Calculated properties

When GeSb (space group #12) is calculated with r²SCAN+rVV10, the electron effective mass along a direction 3° from [001] is 0.21 m0, the m_n* at 3° to the bc-plane normal is 0.30 m0 and the m_e*[010] is 0.54 m0. When RbK2NpS4 (space group #10) is calculated with r²SCAN+rVV10, the m_e*[010] is 3.6 m0, the electron m* at 4° relative to [101] is 42 m0 and the electron m* at 7° relative to [10−1] is 44 m0. We ran r²SCAN+rVV10 on C9H6CrO3 (space group #11) and found that its m_e* (19° from [100]) is 2.1 m0, its m_e*[010] is 2.6 m0 and its electron effective mass at 19° from c* is 8.1 m0. We ran r2SCAN on RbPO3 (space group Pnma) and found that its effective electron mass in the c direction is 0.48 m0, its electron mass parallel to the a-axis is 0.53 m0 and its m_e*[010] is 0.54 m0.